{"formula": "slab model of the monoclinic HfO2 (100) surface (P21/c, free-standing, 2 cation layers)", "case": "bare", "xc": "r2SCAN+rVV10", "remark": "not checked against measurements; the k-mesh can miss a band edge", "electron affinity (from the bulk band edge, mean of both faces) [eV]": 3.14}
{"formula": "slab model of the tetragonal Hf0.5Zr0.5O2 (112) surface (P42/nmc, free-standing, 8 cation layers)", "case": "indexed on a 3.6 × 3.6 × 5.2 Å cell, Hf and Zr in alternate planes, with 1 × (3 O replaced by 2 N) on each face per 37 Å² cell", "xc": "HSE06 on r2SCAN+rVV10 geometries", "remark": "not checked against measurements; it may have no barrier to the lower form; only metastable; the k-mesh can miss a band edge", "electron affinity (from the bulk band edge, face with the higher vacuum level) [eV]": 0.95, "electron affinity (from the bulk band edge, face with the lower vacuum level) [eV]": 0.87}
{"formula": "free-standing (100) slab of polar orthorhombic (Pca21) ZrO2 with 6 cation layers", "case": "polar axis c, with 1 HCl taken up on each face per 26 Å² cell", "xc": "HSE06 on r2SCAN+rVV10 geometries", "remark": "not checked against measurements; sensitive to the arrangement of H; the k-mesh can miss a band edge", "electron affinity (from the bulk band edge, mean of both faces) [eV]": 3.69}